| crystal | space group | system | method | remark | result |
|---|---|---|---|---|---|
| Ba4BO7 | P1 | dopants far apart | DFT (r2SCAN) | - | total magnetic moment per cell 2 Bohr magnetons; maximum atom-resolved spin moment 0.082 Bohr magnetons |
| (11-20)-oriented Mn2Co2SiGe surface | P-6m2 | slab thickness = 4.0 Å | hybrid DFT (HSE06) | - | DOS near EF (about ±0.2 eV) 0.321 states/eV per atom; spin polarization near EF -6.13 %; maximum atom-resolved spin moment 3.803 Bohr magnetons |
| Mg6ZnGa | I4/mmm | - | optB88-vdW | doubtful | DOS near EF (about ±0.4 eV) 0.357 states/eV per atom |
| RbMnCl3 | P4/mbm | - | BLYP | not the ground state; doubtful | harmonic mean of the directional hole effective masses 0.762 m_0 |